We ran HSE06 ΔSCF on r2SCAN geometries on an O atom (neighbours Zn at 1.93 Å (which has 4 O), Ga at 1.95 Å (4 O), Zn at 2.07 Å (4 O), Zn at 2.16 Å (4 O)) in a-GaZnO (Ga:Zn = 1:1) (defect-free, quenched sample 8) (remark: not checked against measurements; a learned potential made the glass) and found that its O 1s XPS binding energy shift vs. the mean over O atoms in the defect-free film is 0.15 eV. We ran PBE0-D3(BJ)//ωB97X-D3(BJ) on the gas-phase dissociative ionization e⁻ + MnCp(CO)(N2) → MnCp(CO) + N2⁺ + 2 e⁻ (remark: not checked against measurements; a ground state's spin is unsure) and found that its thermochemical onset at 0 K is 15.96 eV. When those unreacted Si-H bonds that were held in place (5 per cell) around the step Si-H* + Si(nPr)Cl3 → Si-Si(nPr)Cl2* + HCl on hydrogen-terminated silicon (100)-(2×1) with one hydrogen atom at each end of every dimer (1.2 nm² cell) is calculated with finite-field PBEsol (remark: not checked against measurements; the product may have lower forms; each bond is taken as a local mode), the total integrated IR intensity of their stretching bands after the step (out-of-plane polarization) is 40 km/mol. We ran rev-vdW-DF2 on the reaction Zr(N(CH3)2)4(g) + 7 AlH3(N(CH3)3)(g) → ZrAl3(s) + 4 AlH2(N(CH3)2)(g) + 7 N(CH3)3(g) + 13/2 H2(g) (remark: this method missed its lab check, putting depositions too far uphill) and found that its electronic contribution to the reaction energy is 1.76 eV, its reaction free energy ΔG(T = 200 °C, p<sub>i</sub> = 1 bar for each gas) is -4.37 eV, its reaction free energy ΔG(T = 300 °C, p<sub>i</sub> = 1 bar for each gas) is -5.54 eV and its reaction free energy ΔG(T = 400 °C, p<sub>i</sub> = 1 bar for each gas) is -6.72 eV. We ran DFT-PBEsol on sulfur diffusion along the CSL heterointerface of Cu(111) and β-phase Si<sub>3</sub>N<sub>4</sub>(0001) (matched at 9:1 surface cells, rotated by 0°, Si3N4 strained by -0.3% and -0.3%) (remark: the same calculation in r2SCAN missed its lab check; an idealized interface; may depend on the cell's width) and found that its sum of migration energy along [-101] and any defect formation energy is 1.51 eV, its sum of migration energy along [1-21] and any defect formation energy is 1.51 eV and its activation energy in the easiest direction minus the bulk value is -0.10 eV. We ran DFT-PBEsol on the band of the antisymmetric Si-C stretch of CH3 bonded to Si (mixed with the rock of CH3 bonded to Si; motion of the slab's own bonds; one mode per cell) on amorphous SiO2 with 4.1 Si-CH3 per nm² (1.5 nm² cell) (remark: such values missed their lab check in r2SCAN+rVV10; one small patch, and a learned potential made the glass) and found that its band position (harmonic approximation) is 788 cm^-1. When GaN (P63mc) with As on 1.39% of the N sites (6.1×10²⁰ cm⁻³) (periodic array of neutral dopants, at the undoped r2SCAN lattice, no spin-orbit coupling) is calculated with DFT-r2SCAN (remark: not checked against measurements), the free-carrier-to-dopant ratio n<sub>free</sub>/N<sub>dop</sub> (carriers in host bands) is 0.00. When a freestanding (10-10)-oriented film of wurtzite ZnO (P63mc, 6 cation layers thick) (2×1 cell, bare, doped with 2 N for O and 1 O vacancy per 34 Å² cell, dopants in the outermost cation layer) is calculated with LDA on r2SCAN+rVV10 geometries (remark: the same calculation in r2SCAN+rVV10 missed its lab check; unsure, as the film's gap is nearly or fully closed in r2SCAN+rVV10 with the dopants in the middle), the seg. energy w.r.t. film centre (negative = favourable) is -0.807 eV per N. We ran DD-PBE0 on HSE06 geometries on Nb on Zr's site next to interstitial F in monoclinic ZrO2 (space group P21/c) (charge +1, spin 1/2, about C1 symmetry, nucleus: O with 1 F at 2.11 Å, 3 Zr at 2.20 to 2.25 Å and 1 O at 2.25 Å, with the most spin) (remark: a lower, rearranged state exists) and found that its ¹⁷O isotropic hyperfine coupling constant is -57.3 MHz, its anisotropic part b of the ¹⁷O hyperfine interaction (A∥ = a<sub>iso</sub> + 2b) is -115 MHz, its ¹⁷O NQCC is -11.5 MHz and its atomic spin population (Voronoi partitioning) is 0.719 electrons. When polar orthorhombic (Pca21) ZrO2 with La on 6.25% of the cation sites and compensating vacancies on 1.56% of the O sites (clamped to the polar phase's (111) plane at +1% biaxial strain, in its own lowest orientation, one quasi-random Zr30La2O63 cell) is calculated with HSE06 on r2SCAN+rVV10 geometries (remark: not checked against measurements), the energy difference from the polar Pca2_1 film, E − E<sub>film</sub>(Pca2_1) is 0.0 meV per formula unit. When the vacancy–Mo complex (V<sub>In</sub>–Mo<sub>In</sub>) in bixbyite diindium trioxide (space group Ia-3, No. 206) (charge +1, spin 1/2, on the In site with 6 O at a mean 2.18 Å and the In site with 6 O at a mean 2.19 Å, about C1 symmetry, nucleus: In with 6 O at 2.11 to 2.27 Å, 2.22 Å from the atom with the most spin) is calculated with PBEsol on HSE06 geometries (remark: this charge is never the stable one; the sign means little, as η is near 1), the quadrupolar coupling constant C<sub>Q</sub> of ¹¹⁵In is 150 MHz. When dissolved Sc in TiSi (space group Pnma) (rich limits set by the pure elements or spontaneous vacancies, ignoring other compounds) is calculated with optB86b-vdW on r2SCAN geometries (remark: the same calculation in r2SCAN missed its lab check), the activation energy for Ti-vacancy-mediated diffusion at equilibrium under Ti-rich conditions, referenced to the most stable site is 6.36 eV and the equilibrium E<sub>a</sub> for Ti-vacancy-assisted diffusion from the ground-state site, Si-rich is 4.81 eV.